formula & symmetry & case & method & remark & ⁴⁷Ti anisotropic hyperfine coupling b (A∥ = a + 2b) [MHz] \\
\hline
HfSiO$_4$ & I4$_1$/amd & substitutional Ti on the Hf site complexed with substitutional Al on the Si site (Ti$_{Hf}$–Al$_{Si}$), charge +1, spin 1, about C1 symmetry, nucleus: Ti with 8 O at 1.94 to 2.35 Å, part of the defect, 4.49 Å from the atom with the most spin & hybrid DFT (HSE06) & transition-metal guests' couplings missed their lab check; the orbital term is left out, and may be large & 0.12 \\